[PBEsol] Ta2Sn (P6_3/mmc): calculated density = 14.34 g/cm3, average nearest-neighbor distance ⟨dNN⟩ = 2.777 Å, cell parameter a = 4.784 Å, length of lattice vector c = 5.615 Å, mean bond length between the Sn site and its 11 nearest neighbours = 2.954 Å
[r2SCAN] aluminum antimonide (F-43m), -2.4% biaxial strain in the (001) plane: calculated density = 4.291 g/cm3, average nearest-neighbor distance ⟨dNN⟩ = 2.655 Å, d_min(Sb–first shell) = 2.655 Å, longest Sb bond length in the first coordination shell = 2.655 Å, strain component in the direction normal to (001) = 2.233 % [observed: unstrained AlSb (sphalerite, F-43m): density = 4.218 g/cm³]
[r2SCAN] Ti3TaNb2Mo3Al3 (Cmm2): calculated density = 7.423 g/cm3, average nearest-neighbor distance ⟨dNN⟩ = 2.745 Å, cell parameter a = 4.624 Å, b-axis lattice constant = 13.87 Å, length of lattice vector c = 6.133 Å, Nb–neighbour distance averaged over the 14 closest atoms = 2.966 Å
[PBEsol] Sc3RhIn2 (P4/mmm): calculated density = 6.521 g/cm3, average nearest-neighbor distance ⟨dNN⟩ = 2.914 Å, cell parameter a = 3.235 Å, length of lattice vector c = 11.38 Å, mean bond length between the Rh site and its 8 nearest neighbours = 2.769 Å
[r2SCAN] In2Ga3N3Bi2 (R3m): calculated density = 7.787 g/cm3, average nearest-neighbor distance ⟨dNN⟩ = 2.299 Å, cell parameter a = 3.297 Å, length of lattice vector c = 61.06 Å, mean bond length between the N site and its 4 nearest neighbours = 2.032 Å
[r2SCAN] YInGaAlSb4 (Pm): calculated density = 4.847 g/cm3, average nearest-neighbor distance ⟨dNN⟩ = 2.730 Å, cell parameter a = 6.465 Å, b-axis lattice constant = 4.502 Å, length of lattice vector c = 9.270 Å, cell angle beta (conventional cell) = 90.31 deg
[r2SCAN] TiCu2Si (F-43m): calculated density = 6.513 g/cm3, average nearest-neighbor distance ⟨dNN⟩ = 2.562 Å, cell parameter a = 5.916 Å, mean bond length between the Si site and its 8 nearest neighbours = 2.562 Å
[r2SCAN] ZnSbP (I2_12_12_1): calculated density = 5.333 g/cm3, average nearest-neighbor distance ⟨dNN⟩ = 2.468 Å, cell parameter a = 4.495 Å, b-axis lattice constant = 7.201 Å, length of lattice vector c = 8.393 Å, mean bond length between the Sb site and its 4 nearest neighbours = 2.657 Å
[r2SCAN] Ag4C2SO5 (Pm): calculated density = 5.647 g/cm3, average nearest-neighbor distance ⟨dNN⟩ = 1.650 Å, cell parameter a = 3.374 Å, b-axis lattice constant = 9.666 Å, length of lattice vector c = 5.131 Å, cell angle beta (conventional cell) = 94.27 deg
[r2SCAN] Nb3Ag2 (Fmmm): calculated density = 9.285 g/cm3, average nearest-neighbor distance ⟨dNN⟩ = 2.811 Å, Ag–neighbour distance averaged over the 14 closest atoms = 3.042 Å
[r2SCAN] Li4H2O2BrCl (Pm): calculated density = 2.434 g/cm3, average nearest-neighbor distance ⟨dNN⟩ = 1.688 Å, cell parameter a = 5.822 Å, b-axis lattice constant = 3.299 Å, length of lattice vector c = 6.558 Å, cell angle beta (conventional cell) = 106.4 deg
[HSE06] MgCd5S4TeSe (Cm): calculated density = 4.700 g/cm3, average nearest-neighbor distance ⟨dNN⟩ = 2.564 Å, cell parameter a = 15.68 Å, b-axis lattice constant = 4.251 Å, length of lattice vector c = 10.12 Å, cell angle beta (conventional cell) = 105.1 deg